Computed values

Sn2Cd2AsSb3 (space group C2, No. 5), neutral He at an interstitial site, 32-atom supercell, elemental reference states by PET-OMat-S (machine-learned potential) -> formation energy 0.39 eV
ZnFeY2C (space group P4/mmm, No. 123), substitutional Ni on the Fe site, sublattice concentration 1/6 by HSE06 -> substitution energy -1.50 eV